Simulation summary

strontium sulfite(010) surface in P2₁/m (5.3 Å thick) was studied in MACE-MPA-0+D3(BJ) (machine-learned potential), where its surface energy per unit area equals 0.73 J/m^2.